Computed values

Compound  Case  Method  Remark  C_Q(⁷¹Ga) [MHz]  EFG tensor asymmetry
amorphous Ga-Zn mixed oxide with a molar Ga-to-Zn ratio of 1:1  Ga atom (neighbours O at 1.87, 1.88 and 1.90 Å; H at 1.54 Å; nearest metal Zn at 3.08 Å; 1.54 Å from the defect) at an O vacancy holding two H (charge 0; as two H on metals; the missing O was bonded to 2 Ga and 1 Zn; nearest metals Ga at 1.8 Å, Ga at 2.1 Å, Zn at 2.1 Å, Ga at 3.5 Å and Zn at 3.7 Å)  HSE06 on r2SCAN geometries  such values missed their lab check; a learned potential made the glass  33.1  0.85